First-principles data

An ordered monolayer of the phosphonic acid C8H19O3P (R-PO(OH)2 → RPO3H* + ½ H2, R = octyl) on pristine (110) face of RuAl was studied in r2SCAN+rVV10 on rev-vdW-DF2 geometries (remark: this kind of calculation missed its lab check; r2SCAN+rVV10's magnetism here may be an artefact), where its packing density with the lower energy per molecule (3.19 vs. 3.99) equals 3.19 molecules/nm².